Simulation summary

orthorhombic AlTaO4 (010) on TiO2 (100) (P4_2/mnm) by r2SCAN+rVV10 -> work of separation 0.920 J/m^2, closest atomic contact across the interface 1.83 angstrom, potential step due to the interface dipole -0.341 eV
rhombohedral B (01-12) on tetragonal CuInSe2 (101) by r2SCAN+rVV10 -> work of separation 2.20 J/m^2, closest atomic contact across the interface 2.03 angstrom, potential step due to the interface dipole 0.574 eV